First-principles data

formula	space group	case	theory	remark	result
otherwise clean Ge(001)-2×1	-	reaction SiH2* → SiH* + H* (decomposition of an adsorbed fragment; the group's H moves to a surface Ge atom that is bonded to its site) bridging neighbouring atoms of two dimers in one row (Ge and Sn), 2.56 nm² cell	RPBE//r2SCAN+rVV10	not checked against measurements; other bonds change too; the initial surface has a lower form; the surface rearranged as it relaxed	reaction energy (negative = exothermic) 0.72 eV
rearranged form of α-cristobalite SiO2(101) with NH2	-	recoil ejection of H from the surface, primary knock-on atom H in the topmost position, 1 H–N bond to the slab, directed along the normal toward vacuum, 1.63 nm² cell, 0 K	HSE06 on r2SCAN geometries	not checked against measurements	unrelaxed binding energy of H (cost of removal as a neutral atom, all atoms fixed) 5.17 eV
NiAl(110) with 1.1 Br per nm² on the terrace	-	etch step *NiBr + *Br → NiBr2(g) (the Ni is an adatom, and takes Br from the terrace), 0.92 nm² surface cell	rev-vdW-DF2//r2SCAN+rVV10	not checked against measurements; the open-shell product is less sure	overall reaction energy to the desorbed products 2.99 eV; desorption energy of the volatile product 2.99 eV; desorption energy of the gas-phase product from its most stable adsorbed configuration found 3.13 eV
the gas-phase dissociative ionization e⁻ + AuO → Au⁺ + O + 2 e⁻	-	-	CCSD(T)//ωB97X-D3(BJ)	not checked against measurements; includes a large, rough spin-orbit shift	0 K thermochemical threshold energy 11.34 eV
hydrolytic Si–N scission by liquid H2O in a Si(NH2)3-NHSiF3 cluster representing silicon nitride	-	+3 explicit H2O, pure H2O, associative	ωB97M-V/SMD//B3LYP-D4	this method missed its lab check	E_el(reactant complex) − E_el(separated reactants) -41.1 kJ mol⁻¹; electronic energy ΔE of the first TS (formation of the silicon-oxygen bond) with the isolated reactants as zero 29.5 kJ mol⁻¹; electronic energy of the first intermediate (adduct) relative to the separated reactants 18.8 kJ mol⁻¹; TS2 electronic energy (2 × H transfer, vs. free reactants) 20.1 kJ mol⁻¹; electronic energy of the adduct intermediate IM2 with respect to the separated reactants -49.9 kJ mol⁻¹; E_elec(TS3, Si–N cleavage) − ΣE_elec(isolated reactants) 17.2 kJ mol⁻¹
a-Si3N4 slab terminated by NH2 (4.3 nm⁻²) and NH (4.3 nm⁻²)	-	reaction NH2* + Si(OH)(OtBu)3 → C12H27O4Si* + NH3 (Si(OH)(OtBu)3 = tris(tert-butoxy)(hydroxy)silane), 1.16 nm² supercell	HSE06-D3(BJ)//r2SCAN+rVV10	not checked against measurements; its edge-sharing tetrahedra may be unusually reactive; one patch of a glass that a learned potential made; the slab has a lower form	reaction energy including product desorption, relative to the separated reactants -1.66 eV; overall energy change from isolated reactants to isolated products (with annealing of the surface) -1.87 eV
otherwise hydrogen-covered (000-1) face of 4H-SiC with bilayer steps	-	reaction H(g) + CH3* → CH2* + H2(g) (abstraction by a radical) at a surface Si atom at a step's edge, with an H-terminated Si neighbour, 2.62 nm² supercell	ωB97M-V//r2SCAN+rVV10	not checked against measurements	ΔE_ads before reaction (negative if bound) 0.04 eV; E_rxn (separated products vs. separated reactants) -0.13 eV; E(adsorbed products) − E(separated reactants), before desorption -0.19 eV; desorption energy of the gas-phase product 0.05 eV
GaAs (110) surface, bare before adsorption, with 5.9 × 10¹⁴ Cl atoms/cm² adsorbed	-	1.35 nm² surface cell	r2SCAN+rVV10	a rebuilt layer, which a real surface needn't reach	N_broken (back bonds, per cell) 8
wurtzite GaN	P63mc	Cr(Ga), charge 0, spin 3/2, about C1 symmetry, nucleus: Ga with 4 N at 1.92 to 1.95 Å, 3.23 Å from the atom with the most spin	DD-PBE0 on HSE06 geometries	the isotropic part lacks core polarization	Fermi contact term for ⁶⁹Ga 26.9 MHz; Ga-69 dipolar hyperfine constant A_dip (A∥ = A_iso + 2A_dip) 1.30 MHz
CH3CH(CH3)NCHCH3_ads → CH3CH(CH3)NCCH3_ads + H_ads on aluminum-terminated theta-phase CuAl2(001)	-	-	harmonic transition-state theory on rev-vdW-DF2	this method missed its lab check on barriers	log10(k_f/s⁻¹) at 200 °C 3.1; log10(k_f/s⁻¹) at 300 °C 5.0; log10(k_f/s⁻¹) at 400 °C 6.3; log10 of the reverse rate constant in s⁻¹ at 300 °C, per site at unit coverages 9.9; log10 of the reaction probability per gas-surface collision at 300 °C 0.0
amorphous Ta2O5 with 4.7×10¹⁴ OH/cm²	-	MoO2Cl2 adsorbed on a full inhibitor layer of butylphosphonic acid (bound by BuPO3H2 + OH* → PC4H10O3* + H2O; 4.7 per nm²), less one molecule per cell,, 1.27 nm² supercell	ωB97M-V//r2SCAN+rVV10	not checked against measurements; one patch of a glass that a learned potential made; the reference layer relaxed to a lower form; the slab has a lower form	non-dissociative adsorption energy (negative if bound) -1.30 eV
the 180° domain wall on (11-20) in R3c LiNb0.364Ta0.636O3	-	the Y wall, one random arrangement of 220 sites	LDA on r2SCAN+rVV10 geometries	not checked against measurements	domain wall energy 82 mJ/m²; mean barrier for sideways motion of the flat domain wall by one step 27 mJ/m²